Calculated properties

Q: What does r2SCAN+rVV10 give for K₃SbSe₃ (P2₁3, no. 198)?
A: The enthalpy of formation is -1.13 eV/atom.

Task: estimate the Boltzmann equation in PET-MAD, on a structure that the potential relaxed and DFT didn't result for ZnIn4P4S (R3m) (temperature: 300, grain: 20).
Answer: MLIP-BTE ⟨κ_lat⟩ at 300 K 12.35 W/(m K), κ_ph at 300 K along the most thermally conductive direction, from the BTE using a machine learning potential (MLP) 13.98 W/(m K), lowest principal lattice thermal conductivity (LTC) at 300 K from a phonon BTE calculation with a machine learning potential (MLP) 11.54 W/(m K), κ_L anisotropy (max/min) at 300 K from the phonon BTE with an ML potential 1.21, orientation-averaged phonon thermal conductivity at 300 K excluding phonon-isotope scattering (BTE with MLIP force constants) 12.45 W/(m K) and average phonon linewidth-to-frequency ratio at 300 K from the Boltzmann transport equation with a machine-learned interatomic potential 1.37 %

Q: What does r²SCAN give for KAuSn (C2/m, no. 12)?
A: The net magnetic moment μ is 0.00 μ_B/atom.

Task: estimate the r²SCAN result for ZrTi₃C₄ (Cmmm, no. 65).
Answer: shear modulus μ 183 GPa and Young's modulus E 442 GPa